Task: estimate the r²SCAN+U result for CrRuF6 (R-3).
Answer: average QTAIM atomic volume of Cr 7.5 Å3, average QTAIM atomic volume of Ru 11.9 Å3 and average QTAIM atomic volume of F 12.7 Å3

Q: What does r2SCAN give for cubic PtCo₃N (Pm-3m)?
A: The average QTAIM atomic volume of Co is 9.2 Å3, the average QTAIM atomic volume of Pt is 18.7 Å3 and the average QTAIM atomic volume of N is 8.0 Å3.